Compound  Symmetry  Method  Result
tetragonal La₄CuHg₃  #123  r²SCAN  density 9.00 g/cm³; energy above competing phases 17 meV/atom; cohesive energy 3.08 eV/atom; states at Fermi level 0.89 per eV per atom
perovskite MnVO₃  #62  r²SCAN  density 5.21 g/cm³; cohesive energy 5.64 eV/atom; states at Fermi level 0.26 per eV per atom
tetragonal KThTa₂N₅  #123  r²SCAN  energy of formation -1.45 eV per atom
YNiO3  Pnma  PBE  calculated least direct gap 0.09 eV
PtReF6  C2/m  r²SCAN  largest atomic moment 1.32 μB; magnetisation 0.00 T; lead of parallel spins over the best other order -7.7 meV per magnetic atom
monoclinic Be₃Co₂O₅  #9  r2SCAN+U  largest atomic moment 2.44 μB; magnetisation 0.00 T; lead of parallel spins over the best other order -22.6 meV per magnetic atom
tetragonal GaPO₄  #82  r²SCAN  net moment 0.00 μB per atom
tetragonal Ba₂VSi₂O₇Br  #100  r2SCAN+U  calculated least direct gap 2.13 eV